First-principles data

cadmium mercury sulfide (CdHgS2) [P2_1, No. 4]
functional: DFT (r2SCAN)
cell volume per atom: 25.7 Å³ per atom

Cr3Ni2 [P4/mmm]
functional: DFT (r2SCAN)
remark: doubtful
cell volume per atom: 12.5 Å³ per atom

Ba-Ca-Al compound BaCa2Al [Cmcm, No. 63], fixed BaCa2Sn cell
functional: r2SCAN-L
mean density of states in a window of roughly ±0.2 eV centred on E_F: 1.102 states/eV per atom

mercury selenide (HgSe2) [Fm-3m, No. 225]
functional: OFR2
cell volume per atom: 24.9 Å³ per atom